- orthorhombic Nd3Mn4Sn4 in Immm, orthorhombic: r2SCAN meta-GGA electrons per atom (filled shells, Sn 5p) 3.3, band centre from the Fermi level (filled shells, Sn 5p) -2.57 eV
- La14ZnIn in P4/mmm: r2SCAN meta-GGA electrons per atom (filled shells, In 5s) 1.2, band centre from the Fermi level (filled shells, In 5s) -5.19 eV, electrons per atom (filled shells, In 5p) 2.1, band centre from the Fermi level (filled shells, In 5p) -1.24 eV
- hexagonal LaRh2Ga9 in P6/mmm, hexagonal: r2SCAN meta-GGA electrons per atom (filled shells, La 5d) 2.0, band centre from the Fermi level (filled shells, La 5d) -2.77 eV, electrons per atom (filled shells, La 4f) 0.2, band centre from the Fermi level (filled shells, La 4f) -1.65 eV, electrons per atom (filled shells, Rh 4d) 8.3, band centre from the Fermi level (filled shells, Rh 4d) -3.92 eV
- NbW2Mo3 in Cmmm: r2SCAN meta-GGA electrons per atom (filled shells, Nb 4d) 4.2, band centre from the Fermi level (filled shells, Nb 4d) -2.65 eV, electrons per atom (filled shells, W 5d) 4.9, band centre from the Fermi level (filled shells, W 5d) -2.82 eV, electrons per atom (filled shells, Mo 4d) 5.2, band centre from the Fermi level (filled shells, Mo 4d) -2.77 eV